r²SCAN predicts that tetragonal Ge3La2SnZn4 in P-4m2 has a La 5d projected DOS at the Fermi level (states/eV per La atom) of 0.52, a La 4f projected DOS at the Fermi level (states/eV per La atom) of 0.16, a Zn 3d projected DOS at the Fermi level (states/eV per Zn atom) of 0.008, a Sn 5s projected DOS at the Fermi level (states/eV per Sn atom) of 0.053, a Sn 5p projected DOS at the Fermi level (states/eV per Sn atom) of 0.25 and a Ge 4s projected DOS at the Fermi level (states/eV per Ge atom) of 0.040.
r²SCAN gives Sr3Pd2Zn9 in Immm a volume of 19.7 Å^3/atom.
r²SCAN predicts that orthorhombic Al2FeMn in Pmmm has a single-crystal elastic constant C11 of 235 GPa, a single-crystal elastic constant C12 of 86.9 GPa, a single-crystal elastic constant C13 of 49.2 GPa, a single-crystal elastic constant C22 of 146 GPa, a single-crystal elastic constant C23 of 90.7 GPa and a single-crystal elastic constant C33 of 214 GPa.
r2SCAN+U+rVV10 predicts that monoclinic Be2Cl6Cu in C2/c has an absolute value of the nuclear quadrupole coupling constant of beryllium of 0.082 MHz and a maximum beryllium nuclear quadrupole resonance (NQR) frequency of 0.047 MHz.
r2SCAN+U gives tetragonal CuMg6O8Zn in P4/mmm a highest spin moment in any atom-centred sphere of 0.63 Bohr magnetons.
r²SCAN predicts that cubic NiPdScSn in F-43m has a L* of 72, a CIELAB a* of 5, a yellowness (b*) of 3 and a chroma (C*_ab) of 6.
r²SCAN predicts that monoclinic Na2S3Sn2 in Cm has a non-SOC r2SCAN band gap of 1.64 eV.
r2SCAN+rVV10 shifted to the HSE06 gap predicts that monoclinic ClOSb in C2/m has a refractive index n (λ → ∞) of 1.98, a high-frequency dielectric constant of 3.92, a real part of the complex refractive index at 589 nm of 2.05, an optical birefringence (λ → ∞) of 0.221, a Δn(589 nm) of 0.266 and a ν_d of 20.